[r2SCAN+rVV10] Fm-3m NaCl(110) on P31c Si3N4(10-10): work of separation per unit area = 1.31 J m-2, shortest nearest-neighbour distance across the interface = 2.09 angstrom, interface dipole = -0.532 eV
[r2SCAN] La3MnN5 (I4/mcm): magnetization M = 0.11 μ_B/atom
[r2SCAN+rVV10] P-3m1 PdTe2(0001) on P63/mmc MoTe2(0001): shortest nearest-neighbour distance across the interface = 3.66 angstrom, interface dipole = 0.320 eV
[r2SCAN+rVV10] thallium(10-10)–1L α-In2Se3 (tetrahedral indium down) interface: unrelaxed W_sep = 0.349 J m-2, interlayer distance = 2.92 angstrom, WF of the contact = 3.65 eV, vacuum level change (sheet-covered minus bare surface) = 1.77 eV
[r2SCAN+rVV10 with HSE06 band edges] film of cubic sodium fluoride (100) on hafnium oxide (010) [Pbca]: valence band offset (NaF relative to HfO2) = -2.53 eV, conduction band offset (NaF relative to HfO2) = 0.297 eV
[r2SCAN] Sc2HfInB4 (P-6m2): atomic volume = 13.1 Å3/atom
[r2SCAN+rVV10] cubic cadmium telluride (110)/tetragonal Sr4P2O(001) interface: work of separation per unit area = 0.536 J m-2, shortest nearest-neighbour distance across the interface = 2.61 angstrom, interface dipole = 1.39 eV
[r2SCAN] copper containing dissolved palladium: stacking-fault energy slope = 1.20 mJ/m² per at.%, SFE of the pure metal = 51.1 mJ/m², solute-induced volume change ΔV per solute atom = 4.03 Å^3
[r2SCAN+rVV10] Au(111) on Pb-ended PbTiO3(100) (tetragonal perovskite structure) (remark: this method failed a lab check: a work of adhesion's change between two substrates): interface separation energy = 0.680 J m-2, adhesion work (no more than twice the surface energy of the metal) = 0.684 J m-2, Young contact angle θY = 116 deg
[r2SCAN+rVV10 with HSE06 band edges] Nb2CS2–1L titanium trisulfide interface (remark: this method failed a lab check: a barrier's change between two contacts, against spectra): ΦBn = 0.867 eV, ΦBp = 0.248 eV
[r2SCAN+rVV10] Ti-terminated Ti2SC(0001) covered by osmium(0001): interface separation energy = 5.58 J m-2, adhesion work (no more than twice the surface energy of the metal) = 5.58 J m-2, Young contact angle θY = 57.9 deg, interfacial distance = 2.27 angstrom
[r2SCAN+rVV10] cubic cesium fluoride (100)/orthorhombic barium cerate (010) interface: work of separation per unit area = 1.19 J m-2, shortest nearest-neighbour distance across the interface = 2.41 angstrom, interface dipole = -0.543 eV